DFT results

Within RPBE, tetragonal Ca₂MnNiO₆ (No. 123) is found to have an electronic density of states near the Fermi level (within about 0.2 eV) of 0.692 states/eV per atom, a spin polarization P close to the Fermi level of 52.32 % and a maximum site-projected spin moment of 2.234 μ_B.